Simulation summary

trigonal CrKS<sub>2</sub>O<sub>8</sub> [P-3, trigonal] | PBEsol | compression modulus: 29 GPa